At the rev-vdW-DF2 level, the reaction Rh(acac)(cod)* → Rh(cod)* + acac* on Rh(111) precovered with 5.7 CO per nm² (1.57 nm² cell, acac: acetylacetonate, cod: 1,5-cyclooctadiene) (remark: DFT didn't follow the whole path) shows a Rh-O separation at the saddle point for the dissociating bond of 2.69 Å, an absolute value of the transition-state imaginary frequency, frozen slab of 47 cm^-1, a net atomic Bader charges summed over the adsorbate in the transition state of 0.30 e and a ΔZPE‡ (forward) of -0.03 eV.